Calculated properties

Within effective-mass theory with HSE06 parameters and dopant level, InP with 1×10¹⁵ cm⁻³ Cd at +0.5% strain (remark: the next with an even envelope) is found to have an energy difference between the ground state and the next level of 24.3 meV.
GaP with 1.5×10¹³ cm⁻³ Mg at +0.5% strain was studied in effective-mass theory with HSE06 parameters and dopant level (remark: the next with an even envelope), where its energy difference between the ground state and the next level equals 28.8 meV.